Computed values

| Crystal | System | Functional | Remark | Result |
|---|---|---|---|---|
| WSi₂(110)/TaN(111)/WSi₂(110) trilayer (C11b WSi₂, 7 atomic layers of N-terminated rock-salt TaN) | stacking sequence from the bottom, 3:7:3 surface-cell match, coherency strain at most 3.4%, relative azimuthal rotation of close-packed rows between neighbours 19° then 19° | r2SCAN | an idealized interface; a layer is distorted or partly rebuilt; a lower structure may exist | layer spacing where TaN meets the upper WSi₂ slab 1.81 angstrom; minimum N–Si separation across the TaN/upper WSi₂ interface 1.77 angstrom; minimum N–W separation across the TaN/upper WSi₂ interface 1.97 angstrom; minimum Ta–Si separation across the TaN/upper WSi₂ interface 2.94 angstrom; minimum Ta–W separation across the TaN/upper WSi₂ interface 2.98 angstrom |
| IrSi(011) surface step from NH₂* + O* to NH* + OH* (terminating layer Si, crystal axes b < a < c) | - | RPBE//rev-vdW-DF2 | not checked against measurements | reaction energy with each species adsorbed separately 0.07 eV |